Calculated properties

crystal	case	functional	remark	dissociation energy at 0 K [eV]
the gas-phase dissociation MgCp(SiMe3) → Mg(SiMe3) + Cp	-	B2GP-PLYP-D3(BJ)//ωB97X-D3(BJ)	not checked against measurements	3.64
gas-phase dissociation GaBr3(NHMe2) → GaBr3 + HNMe2	-	CCSD(T)//ωB97X-D3(BJ)	not checked against measurements	1.62
the gas-phase dissociation Fe(C2Me2)(CO)4 → Fe(CO)4 + MeC≡CMe	C2Me2: 2-butyne	r2SCAN-D4//ωB97X-D3(BJ)	not checked against measurements; the double hybrid and the other functionals disagree; a ground state's spin is unsure	1.27
the gas-phase dissociation Pt(MeCp)Me2(NH2) → Pt(MeCp)Me(NH2) + CH3	-	ωB97M-V//ωB97X-D3(BJ)	not checked against measurements	1.87